Calculated properties

compound; case; functional; remark; result
reaction Ru(dmbd)(CO)2* → Ru(dmbd)(CO)* + CO* on Ru/Si-terminated CsCl-type RuSi(110); dmbd: 2,3-dimethylbutadiene; harmonic transition-state theory on optB88-vdW//rev-vdW-DF2; the same calculation in rev-vdW-DF2 missed its lab check on barriers; "log10 of the forward rate constant in s⁻¹ at 200 °C 11.4; log10 of the forward rate constant in s⁻¹ at 300 °C 11.6; log10 of the forward rate constant in s⁻¹ at 400 °C 11.7; common logarithm of the rate constant of the back reaction in s⁻¹ per site, at 300 °C and unit coverages 6.8"
Mo(NH)(CO)3* dissociation to Mo(CO)3* + NH* on β-Mo2N(001) (Mo/N termination); -; harmonic transition-state theory on r2SCAN+rVV10//rev-vdW-DF2; the same calculation in rev-vdW-DF2 missed its lab check on barriers; "log10 of the forward rate constant in s⁻¹ at 200 °C 6.1; log10 of the forward rate constant in s⁻¹ at 300 °C 7.4; log10 of the forward rate constant in s⁻¹ at 400 °C 8.2; common logarithm of the rate constant of the back reaction in s⁻¹ per site, at 300 °C and unit coverages 9.1"
F atom transfer from adsorbed Al(CH3)2F to the Al-terminated Al3Ta(110) surface, leaving Al(CH3)2*; -; harmonic transition-state theory on r2SCAN+rVV10//rev-vdW-DF2; the same calculation in rev-vdW-DF2 missed its lab check on barriers; "log10 of the forward rate constant in s⁻¹ at 200 °C 5.6; log10 of the forward rate constant in s⁻¹ at 300 °C 7.0; log10 of the forward rate constant in s⁻¹ at 400 °C 8.0; common logarithm of the rate constant of the back reaction in s⁻¹ per site, at 300 °C and unit coverages 12.9; log10 of the probability of reaction per surface impingement from the gas at 300 °C 0.0"
SiF2CH3(a) → SiFCH3(a) + F(a) step on the C49-TiSi2(021) slab terminated by Si (bulk cell with a < c < b); -; harmonic transition-state theory on optB88-vdW//rev-vdW-DF2; the same calculation in rev-vdW-DF2 missed its lab check on barriers; "log10 of the forward rate constant in s⁻¹ at 200 °C 3.8; log10 of the forward rate constant in s⁻¹ at 300 °C 5.4; log10 of the forward rate constant in s⁻¹ at 400 °C 6.4; common logarithm of the rate constant of the back reaction in s⁻¹ per site, at 300 °C and unit coverages 7.4"
reaction RuO(tmm)* → Ru(tmm)* + O* on Ru(0001); tmm: trimethylenemethane; harmonic transition-state theory on rev-vdW-DF2; "this method missed its lab check on barriers; the saddle has no imaginary mode on a rigid slab"; "log10 of the forward rate constant in s⁻¹ at 200 °C 7.3; log10 of the forward rate constant in s⁻¹ at 300 °C 8.2; log10 of the forward rate constant in s⁻¹ at 400 °C 8.9; common logarithm of the rate constant of the back reaction in s⁻¹ per site, at 300 °C and unit coverages 6.8"
elementary step CH3CH2CH2* + * → CH3CHCH2* + H* on tetragonal MoSi2(112) with Si termination; -; harmonic transition-state theory on rev-vdW-DF2; "this method missed its lab check on barriers; the barrier may be too low, as DFT didn't follow the whole path"; "log10 of the forward rate constant in s⁻¹ at 200 °C -3.4; log10 of the forward rate constant in s⁻¹ at 300 °C -0.4; log10 of the forward rate constant in s⁻¹ at 400 °C 1.7; common logarithm of the rate constant of the back reaction in s⁻¹ per site, at 300 °C and unit coverages 1.5"
cyclo[C(O)CCHCH2CCHCHCH2]* → cyclo[C(O)CCHCHCCHCHCH2]* + H* on Rh(211); -; harmonic transition-state theory on RPBE//rev-vdW-DF2; -; "log10 of the forward rate constant in s⁻¹ at 200 °C 6.0; log10 of the forward rate constant in s⁻¹ at 300 °C 7.2; log10 of the forward rate constant in s⁻¹ at 400 °C 8.0; common logarithm of the rate constant of the back reaction in s⁻¹ per site, at 300 °C and unit coverages 4.2"
the reaction CH3C(CH2)OH* → CH3C(CH)OH* + H* on Al-terminated RuAl(100); -; harmonic transition-state theory on RPBE//rev-vdW-DF2; -; "log10 of the forward rate constant in s⁻¹ at 200 °C 0.1; log10 of the forward rate constant in s⁻¹ at 300 °C 2.5; log10 of the forward rate constant in s⁻¹ at 400 °C 4.3; common logarithm of the rate constant of the back reaction in s⁻¹ per site, at 300 °C and unit coverages 2.3; log10 of the probability of reaction per surface impingement from the gas at 300 °C -10.9"
step in which adsorbed CH3CH2OH and adsorbed Br react to give adsorbed CH3CH2O and adsorbed HBr on Mo(110); -; harmonic transition-state theory on r2SCAN+rVV10//rev-vdW-DF2; the same calculation in rev-vdW-DF2 missed its lab check on barriers; "log10 of the site-normalized forward rate constant in s⁻¹ at unit coverages, 200 °C -0.9; log10 of the site-normalized forward rate constant in s⁻¹ at unit coverages, 300 °C 1.4; log10 of the site-normalized forward rate constant in s⁻¹ at unit coverages, 400 °C 3.1; common logarithm of the rate constant of the back reaction in s⁻¹ per site, at 300 °C and unit coverages 9.3"
CH3C(CH3)OH* → CH3C(CH3)O* + H* on Cu(111); -; harmonic transition-state theory on r2SCAN+rVV10//rev-vdW-DF2; the same calculation in rev-vdW-DF2 missed its lab check on barriers; "log10 of the forward rate constant in s⁻¹ at 200 °C 10.3; log10 of the forward rate constant in s⁻¹ at 300 °C 11.1; log10 of the forward rate constant in s⁻¹ at 400 °C 11.7; common logarithm of the rate constant of the back reaction in s⁻¹ per site, at 300 °C and unit coverages 3.4"
the reaction Si2H6* + I* → SiH3SiH2* + HI* on Si-terminated ZrSi2(021) (axes c < a < b); -; harmonic transition-state theory on rev-vdW-DF2; "this method missed its lab check on barriers; a pose with a barely broken bond is lower; the path may rise further; only an estimate, as no saddle converged"; "log10 of the site-normalized forward rate constant in s⁻¹ at unit coverages, 200 °C 2.0; log10 of the site-normalized forward rate constant in s⁻¹ at unit coverages, 300 °C 3.8; log10 of the site-normalized forward rate constant in s⁻¹ at unit coverages, 400 °C 5.1"
CH3CHC(O)CHCHCHC* → CH3CHC(O)CCHCHC* + H* on Ir(111); -; harmonic transition-state theory on rev-vdW-DF2; this method missed its lab check on barriers; "log10 of the forward rate constant in s⁻¹ at 200 °C 6.4; log10 of the forward rate constant in s⁻¹ at 300 °C 7.6; log10 of the forward rate constant in s⁻¹ at 400 °C 8.5; common logarithm of the rate constant of the back reaction in s⁻¹ per site, at 300 °C and unit coverages 8.1"
reaction TiHBr3* + H* → TiBr3* + H2* on Al-terminated γ-TiAl(110); -; harmonic transition-state theory on rev-vdW-DF2; "this method missed its lab check on barriers; the saddle is only one stage's, and another may be higher; a lower path, on which other bonds change too, may exist; DFT didn't follow the whole path"; "log10 of the site-normalized forward rate constant in s⁻¹ at unit coverages, 200 °C -1.9; log10 of the site-normalized forward rate constant in s⁻¹ at unit coverages, 300 °C 0.8; log10 of the site-normalized forward rate constant in s⁻¹ at unit coverages, 400 °C 2.7; common logarithm of the rate constant of the back reaction in s⁻¹ per site, at 300 °C and unit coverages 6.0"
bond scission in SiClN(C(CH3)(NCH(CH3)2))(CH(CH3)2)* giving iPr-amd* + SiCl* on CoSi(100) with mixed Co/Si termination; iPr-amd: N,N'-diisopropylacetamidinate; harmonic transition-state theory on optB88-vdW//rev-vdW-DF2; the same calculation in rev-vdW-DF2 missed its lab check on barriers; "log10 of the forward rate constant in s⁻¹ at 200 °C 11.2; log10 of the forward rate constant in s⁻¹ at 300 °C 11.5; log10 of the forward rate constant in s⁻¹ at 400 °C 11.6; common logarithm of the rate constant of the back reaction in s⁻¹ per site, at 300 °C and unit coverages 7.8"
CHCHCHC(a) → C2H2(a) + CHC(a), RhAl(110), Al/Rh termination; -; harmonic transition-state theory on RPBE//rev-vdW-DF2; a much lower path may exist; "log10 of the forward rate constant in s⁻¹ at 200 °C -2.8; log10 of the forward rate constant in s⁻¹ at 300 °C 0.0; log10 of the forward rate constant in s⁻¹ at 400 °C 2.0; common logarithm of the rate constant of the back reaction in s⁻¹ per site, at 300 °C and unit coverages -0.3"
the reaction MoOCl* → MoCl* + O* on Si-terminated Mo5Si3(110); -; harmonic transition-state theory on RPBE//rev-vdW-DF2; the saddle has no imaginary mode on a rigid slab; "log10 of the forward rate constant in s⁻¹ at 200 °C 13.0; log10 of the forward rate constant in s⁻¹ at 300 °C 13.1; log10 of the forward rate constant in s⁻¹ at 400 °C 13.1; common logarithm of the rate constant of the back reaction in s⁻¹ per site, at 300 °C and unit coverages 7.7"
*BBB → *B2 + *B on the Al/Sc-terminated Al3Sc(111) facet; -; harmonic transition-state theory on rev-vdW-DF2; "this method missed its lab check on barriers; the surface itself rearranges"; "log10 of the forward rate constant in s⁻¹ at 200 °C 4.1; log10 of the forward rate constant in s⁻¹ at 300 °C 5.7; log10 of the forward rate constant in s⁻¹ at 400 °C 6.8"
reaction MoH2Cp2* + H* → MoH2(Cp)* + CpH* on Si-terminated Mo3Si(110); -; harmonic transition-state theory on rev-vdW-DF2; "this method missed its lab check on barriers; the saddle is only one stage's, and another may be higher; DFT didn't follow the whole path"; "log10 of the site-normalized forward rate constant in s⁻¹ at unit coverages, 200 °C 7.2; log10 of the site-normalized forward rate constant in s⁻¹ at unit coverages, 300 °C 8.3; log10 of the site-normalized forward rate constant in s⁻¹ at unit coverages, 400 °C 9.0; common logarithm of the rate constant of the back reaction in s⁻¹ per site, at 300 °C and unit coverages -4.9"
CHCHCCCH(a) → CHCHC(a) + CHC(a), NiSi(111), Ni/Si termination; -; harmonic transition-state theory on r2SCAN+rVV10//rev-vdW-DF2; "the same calculation in rev-vdW-DF2 missed its lab check on barriers; no saddle was found on the path"; "log10 of the forward rate constant in s⁻¹ at 200 °C -4.0; log10 of the forward rate constant in s⁻¹ at 300 °C -0.8; log10 of the forward rate constant in s⁻¹ at 400 °C 1.5; common logarithm of the rate constant of the back reaction in s⁻¹ per site, at 300 °C and unit coverages 2.4"
splitting of adsorbed CH3CH2CHC into adsorbed CH3CHCHC and one hydrogen adatom on the silicon-terminated (210) face of TiSi (axis lengths b < c < a); -; harmonic transition-state theory on optB88-vdW//rev-vdW-DF2; the same calculation in rev-vdW-DF2 missed its lab check on barriers; "log10 of the forward rate constant in s⁻¹ at 200 °C 8.9; log10 of the forward rate constant in s⁻¹ at 300 °C 9.5; log10 of the forward rate constant in s⁻¹ at 400 °C 10.0; common logarithm of the rate constant of the back reaction in s⁻¹ per site, at 300 °C and unit coverages 9.1"
chlorine abstraction from CpTiCl3* by AlH3* yielding CpTiCl2* and AlH3Cl* on the Al-terminated (110) surface of Al3Ti; -; harmonic transition-state theory on optB88-vdW//rev-vdW-DF2; "the same calculation in rev-vdW-DF2 missed its lab check on barriers; only an estimate, as no saddle converged"; "log10 of the site-normalized forward rate constant in s⁻¹ at unit coverages, 200 °C 6.7; log10 of the site-normalized forward rate constant in s⁻¹ at unit coverages, 300 °C 7.7; log10 of the site-normalized forward rate constant in s⁻¹ at unit coverages, 400 °C 8.4; common logarithm of the rate constant of the back reaction in s⁻¹ per site, at 300 °C and unit coverages 0.9"
CC(O)CHCO(ads) → OCCHCO(ads) + C(ads) on Co(0001); -; harmonic transition-state theory on rev-vdW-DF2; this method missed its lab check on barriers; "log10 of the forward rate constant in s⁻¹ at 200 °C 6.8; log10 of the forward rate constant in s⁻¹ at 300 °C 7.9; log10 of the forward rate constant in s⁻¹ at 400 °C 8.6; common logarithm of the rate constant of the back reaction in s⁻¹ per site, at 300 °C and unit coverages 6.5"
dissociation of adsorbed CH3NH2 into adsorbed CH3 and NH2 on the Si-terminated TaSi2(10-12) surface; -; harmonic transition-state theory on r2SCAN+rVV10//rev-vdW-DF2; the same calculation in rev-vdW-DF2 missed its lab check on barriers; "log10 of the forward rate constant in s⁻¹ at 200 °C -1.0; log10 of the forward rate constant in s⁻¹ at 300 °C 1.7; log10 of the forward rate constant in s⁻¹ at 400 °C 3.7; common logarithm of the rate constant of the back reaction in s⁻¹ per site, at 300 °C and unit coverages -11.5; log10 of the probability of reaction per surface impingement from the gas at 300 °C -6.0"
decomposition of adsorbed CHC to adsorbed C2 and adsorbed H on the nitrogen-terminated (10-11) face of ε-TaN; -; harmonic transition-state theory on optB88-vdW//rev-vdW-DF2; the same calculation in rev-vdW-DF2 missed its lab check on barriers; "log10 of the forward rate constant in s⁻¹ at 200 °C 4.6; log10 of the forward rate constant in s⁻¹ at 300 °C 6.1; log10 of the forward rate constant in s⁻¹ at 400 °C 7.2; common logarithm of the rate constant of the back reaction in s⁻¹ per site, at 300 °C and unit coverages 1.6"